| formula | space group | case | method | volume [Å³ per atom] |
|---|---|---|---|---|
| Pt10Zn3Sn3 | #38 | -1.2% (100) biaxial strain | DFT-PBEsol | 15.5 |
| Ga5AlN6 | #8 | - | DFT-PBEsol | 11.2 |